Simulation summary

r2SCAN meta-GGA gives Cu2CdSiSeS3 (Cm) a κL along a at 300 K (BTE, r2SCAN) of 4.42 W/m·K, a r2SCAN lattice thermal conductivity κL in the b direction at 300 K from the phonon Boltzmann equation of 4.28 W/m·K, a lattice thermal conductivity along [001] at 300 K obtained by solving the BTE with r2SCAN force constants of 3.60 W/m·K, a MFP below which phonons contribute 50% of κ_lat at 300 K (r²SCAN, BTE) of 124.6 nm, an average LTC at 300 K excluding isotope scattering, from r2SCAN Boltzmann transport calculations of 3.92 W/m·K and a four-phonon (4ph) share of scattering among the phonons responsible for heat transport at 300 K from the Peierls–Boltzmann equation in r2SCAN of 15.9 %. r2SCAN meta-GGA gives Mn2 S4 Sn1 (Pnma) (remark: without scattering by spins) a κL along a at 300 K (BTE, r2SCAN) of 0.88 W/m·K, a r2SCAN lattice thermal conductivity κL in the b direction at 300 K from the phonon Boltzmann equation of 1.41 W/m·K, a lattice thermal conductivity along [001] at 300 K obtained by solving the BTE with r2SCAN force constants of 1.45 W/m·K, an average LTC at 300 K excluding isotope scattering, from r2SCAN Boltzmann transport calculations of 1.26 W/m·K and a highest principal lattice thermal conductivity (LTC) at 300 K from an r2SCAN phonon BTE calculation of 1.45 W/m·K. r2SCAN meta-GGA gives ordered Mg₀.₅Hg₀.₅S (P-4m2) a κL along a at 300 K (BTE, r2SCAN) of 3.07 W/m·K, a r2SCAN lattice thermal conductivity κL in the b direction at 300 K from the phonon Boltzmann equation of 3.07 W/m·K, a lattice thermal conductivity along [001] at 300 K obtained by solving the BTE with r2SCAN force constants of 1.39 W/m·K, a MFP below which phonons contribute 50% of κ_lat at 300 K (r²SCAN, BTE) of 9.5 nm, an average LTC at 300 K excluding isotope scattering, from r2SCAN Boltzmann transport calculations of 2.54 W/m·K and a four-phonon (4ph) share of scattering among the phonons responsible for heat transport at 300 K from the Peierls–Boltzmann equation in r2SCAN of 30.7 %. r2SCAN+rVV10 predicts that Sn1 Te1 Tm2 (I4₁/amd) (remark: without scattering by electrons; metallic, and in good metals electrons carry most of the heat; the lattice part leaves out scattering by electrons, so may be too high) has a κL along a at 300 K (BTE, r2SCAN) of 17.73 W/m·K, a r2SCAN lattice thermal conductivity κL in the b direction at 300 K from the phonon Boltzmann equation of 17.73 W/m·K, a lattice thermal conductivity along [001] at 300 K obtained by solving the BTE with r2SCAN force constants of 11.24 W/m·K, an average LTC at 300 K excluding isotope scattering, from r2SCAN Boltzmann transport calculations of 15.78 W/m·K and a highest principal lattice thermal conductivity (LTC) at 300 K from an r2SCAN phonon BTE calculation of 17.73 W/m·K. r2SCAN meta-GGA predicts that In2 S1 Se2 (I4₁md) has a κL along a at 300 K (BTE, r2SCAN) of 1.32 W/m·K, a r2SCAN lattice thermal conductivity κL in the b direction at 300 K from the phonon Boltzmann equation of 1.32 W/m·K, a lattice thermal conductivity along [001] at 300 K obtained by solving the BTE with r2SCAN force constants of 1.08 W/m·K, a MFP below which phonons contribute 50% of κ_lat at 300 K (r²SCAN, BTE) of 36.1 nm, an average LTC at 300 K excluding isotope scattering, from r2SCAN Boltzmann transport calculations of 1.24 W/m·K and a four-phonon (4ph) share of scattering among the phonons responsible for heat transport at 300 K from the Peierls–Boltzmann equation in r2SCAN of 40.2 %. r2SCAN meta-GGA predicts that Ga2 Ge1 Te1 (I-42d) has a κL along a at 300 K (BTE, r2SCAN) of 10.12 W/m·K, a r2SCAN lattice thermal conductivity κL in the b direction at 300 K from the phonon Boltzmann equation of 10.12 W/m·K, a lattice thermal conductivity along [001] at 300 K obtained by solving the BTE with r2SCAN force constants of 9.18 W/m·K, a MFP below which phonons contribute 50% of κ_lat at 300 K (r²SCAN, BTE) of 90.8 nm, an average LTC at 300 K excluding isotope scattering, from r2SCAN Boltzmann transport calculations of 10.09 W/m·K and a four-phonon (4ph) share of scattering among the phonons responsible for heat transport at 300 K from the Peierls–Boltzmann equation in r2SCAN of 10.0 %. r2SCAN meta-GGA predicts that ordered Mg₀.₇₅Zn₀.₂₅O (Cm) has a κL along a at 300 K (BTE, r2SCAN) of 31.83 W/m·K, a r2SCAN lattice thermal conductivity κL in the b direction at 300 K from the phonon Boltzmann equation of 41.41 W/m·K, a lattice thermal conductivity along [001] at 300 K obtained by solving the BTE with r2SCAN force constants of 30.68 W/m·K, a MFP below which phonons contribute 50% of κ_lat at 300 K (r²SCAN, BTE) of 66.3 nm, an average LTC at 300 K excluding isotope scattering, from r2SCAN Boltzmann transport calculations of 37.06 W/m·K and a four-phonon (4ph) share of scattering among the phonons responsible for heat transport at 300 K from the Peierls–Boltzmann equation in r2SCAN of 4.7 %. r2SCAN meta-GGA gives Cu2ZnSiSe3S (Cm) a κL along a at 300 K (BTE, r2SCAN) of 5.33 W/m·K, a r2SCAN lattice thermal conductivity κL in the b direction at 300 K from the phonon Boltzmann equation of 5.25 W/m·K, a lattice thermal conductivity along [001] at 300 K obtained by solving the BTE with r2SCAN force constants of 5.28 W/m·K, a MFP below which phonons contribute 50% of κ_lat at 300 K (r²SCAN, BTE) of 166.3 nm, an average LTC at 300 K excluding isotope scattering, from r2SCAN Boltzmann transport calculations of 5.37 W/m·K and a four-phonon (4ph) share of scattering among the phonons responsible for heat transport at 300 K from the Peierls–Boltzmann equation in r2SCAN of 10.9 %. r2SCAN+rVV10 gives ordered AlAs₀.₈₇₅P₀.₁₂₅ (F-43m) a κL along a at 300 K (BTE, r2SCAN) of 64.57 W/m·K, a r2SCAN lattice thermal conductivity κL in the b direction at 300 K from the phonon Boltzmann equation of 64.57 W/m·K, a lattice thermal conductivity along [001] at 300 K obtained by solving the BTE with r2SCAN force constants of 64.57 W/m·K, a MFP below which phonons contribute 50% of κ_lat at 300 K (r²SCAN, BTE) of 495.5 nm, an average LTC at 300 K excluding isotope scattering, from r2SCAN Boltzmann transport calculations of 64.57 W/m·K and a four-phonon (4ph) share of scattering among the phonons responsible for heat transport at 300 K from the Peierls–Boltzmann equation in r2SCAN of 11.1 %. r2SCAN+rVV10 predicts that Ba2 Br6 V1 (P2₁/c) (remark: without scattering by spins) has a κL along a at 300 K (BTE, r2SCAN) of 0.68 W/m·K, a r2SCAN lattice thermal conductivity κL in the b direction at 300 K from the phonon Boltzmann equation of 0.78 W/m·K, a lattice thermal conductivity along [001] at 300 K obtained by solving the BTE with r2SCAN force constants of 0.80 W/m·K, an average LTC at 300 K excluding isotope scattering, from r2SCAN Boltzmann transport calculations of 0.80 W/m·K and a highest principal lattice thermal conductivity (LTC) at 300 K from an r2SCAN phonon BTE calculation of 0.96 W/m·K. r2SCAN meta-GGA gives La2 O4 Sr1 (Fd-3m) a κL along a at 300 K (BTE, r2SCAN) of 7.95 W/m·K, a r2SCAN lattice thermal conductivity κL in the b direction at 300 K from the phonon Boltzmann equation of 7.95 W/m·K, a lattice thermal conductivity along [001] at 300 K obtained by solving the BTE with r2SCAN force constants of 7.95 W/m·K, a MFP below which phonons contribute 50% of κ_lat at 300 K (r²SCAN, BTE) of 97.6 nm, an average LTC at 300 K excluding isotope scattering, from r2SCAN Boltzmann transport calculations of 7.96 W/m·K and a four-phonon (4ph) share of scattering among the phonons responsible for heat transport at 300 K from the Peierls–Boltzmann equation in r2SCAN of 4.5 %. r2SCAN meta-GGA gives gadolinium aluminate perovskite (remark: without scattering by spins) a κL along a at 300 K (BTE, r2SCAN) of 8.68 W/m·K, a r2SCAN lattice thermal conductivity κL in the b direction at 300 K from the phonon Boltzmann equation of 10.01 W/m·K, a lattice thermal conductivity along [001] at 300 K obtained by solving the BTE with r2SCAN force constants of 11.08 W/m·K, an average LTC at 300 K excluding isotope scattering, from r2SCAN Boltzmann transport calculations of 10.01 W/m·K and a highest principal lattice thermal conductivity (LTC) at 300 K from an r2SCAN phonon BTE calculation of 11.08 W/m·K.